DFT results

When Ba2 Ca1 F2 O2 (space group I4/mmm) is calculated with r²SCAN, the DOS effective mass m_d* of the conduction band is 0.51 m0, the CB effective density of states at 300 K is 9.2e+18 per cm³, the energy separation between the two lowest conduction bands is 1.16 eV, the effective mass (holes) is 1.4 m0, the hole DOS effective mass is 5.2 m0 and the effective density of states at the valence band edge at 300 K is 3e+20 per cm³.

We ran r²SCAN on Mg3Ga4Ge2 (space group P-62m) and found that its spectral width of the hyperbolic regime is 0.00 eV and its average interband contribution to Im(ε) in the 800–2500 nm range is 35.

We ran r²SCAN+rVV10 on Cr2 Rh1 Te6 (space group P3̄1m) and found that its elastic shear modulus is 14.7 GPa, its Young modulus is 39.6 GPa, its Poisson ratio is 0.34, its theoretical density is 7.05 g cm⁻³, its B is 40.7 GPa and its elastic anisotropy index Aᵁ is 1.1.

When Ca1 La3 Mg2 (space group P4/mmm) is calculated with r²SCAN, the imaginary part of the dielectric constant due to interband transitions at 0.5 eV is 61, the imaginary part of the dielectric constant due to interband transitions at 0.75 eV is 54, the imaginary part of the dielectric constant due to interband transitions at 1 eV is 36, the imaginary part of the dielectric constant due to interband transitions at 1.25 eV is 38, the imaginary part of the dielectric constant due to interband transitions at 1.5 eV is 31 and the imaginary part of the dielectric constant due to interband transitions at 2 eV is 14.